Simulation summary

intermetallic Pt3Zn (space group Fmmm, No. 69) by SCAN+rVV10 -> N(E) within ~0.4 eV of EF 0.929 states/eV per atom
ordered ZnTe0.25Se0.75 (space group Cm, No. 8) by MACE-MPA-0 (machine-learned potential) -> heat of formation -0.55 eV/atom
intermetallic FeNiZn2 (space group P4/mmm, No. 123) by r²SCAN -> cell volume per atom 12.1 Å³/atom
LiRuAs2O6 (space group R3, No. 146) by GGA-PBEsol (remark: not the ground state) -> cell volume per atom 12.8 Å³/atom
AgCd2AlSe4 (silver cadmium aluminum selenide) (space group I-42m, No. 121) by GGA-PBEsol -> cell volume per atom 26.0 Å³/atom
intermetallic ZrNi2Cu3 (space group P6/mmm, No. 191) by r²SCAN -> N(E) within ~0.2 eV of EF 0.507 states/eV per atom
WSTe (space group R3m, No. 160), at 0.5 GPa by rev-vdW-DF2 (remark: without LO-TO splitting) -> highest-frequency Γ mode without LO–TO splitting 386 1/cm
Pb2Cd3STe4 (space group R3m, No. 160) by rev-vdW-DF2 -> hole effective mass (harmonic mean over directions) 1.854 m_e
Hf2WS3Se3 (space group P3m1, No. 156) by rVV10 -> cell volume per atom 22.7 Å³/atom
intermetallic Ti3WRu2 (space group P4/mmm, No. 123) by r²SCAN -> cell volume per atom 14.9 Å³/atom
CsBe2Cl5 (cesium beryllium chloride) (space group C2, No. 5) by HSE (remark: doubtful) -> hole effective mass (harmonic mean over directions) 2.321 m_e
Zr3SeS5 (space group R3), +0.5% biaxial strain in the (0001) plane by HSE06+D3 -> unit cell dimension a 6.401 Å, lattice parameter c 18.18 Å, density 3.960 g cm⁻³, average nearest-neighbor distance ⟨dNN⟩ 2.572 Å, shortest S nearest-neighbour distance 2.557 Å, longest center-to-vertex distance in the S coordination polyhedron 2.561 Å
BaPtP2 (barium platinum phosphide) (space group P2/m, No. 10) by MS2 -> heat of formation -0.88 eV/atom
intermetallic MoAu3 (space group Pmmn, No. 59) by EAM (force field) -> wavenumber of the lowest-lying optical phonon at the Brillouin zone centre (negative if imaginary) 48.88 1/cm
VMoP2 (vanadium molybdenum phosphide) (space group Imm2, No. 44) by PET-MAD-S 1.6 (machine-learned potential) -> K0 184 GPa
Nb5Ga (space group P2/m) by GGA-PBEsol (remark: doubtful: it relaxed to a cell whose proportions differ from the given one's by over 8%) -> wavenumber of the lowest-lying optical phonon at the Brillouin zone centre (negative if imaginary) 95.34 1/cm
intermetallic Nb6MoW5 (space group Imm2, No. 44) by GGA-PBEsol -> longitudinal sound speed in the polycrystalline material 5.256 km/s, transverse sound velocity vt of the polycrystalline aggregate 2.579 km/s, Debye temperature ΘD from the average sound velocity 339.5 K
KrH2 (space group P42/mnm) by rVV10 -> heat of formation 0.01 eV/atom
ordered PbS0.75Te0.25 (space group Cmmm, No. 65) by HSE -> calculated bandgap energy 0.59 eV
Li2ReBr5Cl (space group P1, No. 1) by r2SCAN+rVV10 (remark: not the ground state) -> max. Γ phonon freq. (computed cell) 302.9 1/cm, largest single-site spin moment (m_max) 2.093 μB, E_mix (ref. Li2ReCl6 and Li2ReBr6, both R-3) 2.615 meV/atom
Al2InGaNSb3 (space group Amm2) by PET-MAD-S 1.6 (machine-learned potential) (remark: without LO-TO splitting) -> highest-frequency Γ mode without LO–TO splitting 899 1/cm
Mg2ZnO3 (space group I4/mmm), at 8 GPa by r²SCAN -> volumetric strain -4.019 %
Be2Si2AsP3 (space group C2, No. 5) by LDA -> cell volume per atom 16.8 Å³/atom
Rb2ScInBr6 (rubidium scandium indium bromide) (space group R-3, No. 148) by r2SCAN+D3(BJ)-ATM+SOC -> heat of formation -1.91 eV/atom